Calculated properties

PBEsol on r²SCAN geometries run on clean β-Si₃N₄ (0001) surface after reconstruction, one impact of a neutral 50 eV Ar atom, incident 55° off normal, on a line 0.82 Å from N 0.5 Å below the top and 1.53 Å from Si 1.9 Å below the top, slab at 0 K, at peak force on the projectile (remark: not checked against measurements; one trajectory, not a mean) finished: potential energy (relative to the slab at rest and the projectile far away) = 25.18 eV
PBEsol on r²SCAN geometries run on (2×1)-reconstructed silicon (100) surface with one hydrogen atom bonded to each dimer atom, one impact of a neutral 25 eV H atom, impinging along the normal, aimed 0.1 Å from the highest Si, with the line 0.58 Å from an H atom 1.4 Å over the top and 0.10 Å from an Si atom in the top level, surface at 0 K, at maximum projectile force (remark: not checked against measurements; the pseudopotentials make the closest collision's repulsion too low; one trajectory, not a mean) finished: potential energy (relative to the slab at rest and the projectile far away) = 20.45 eV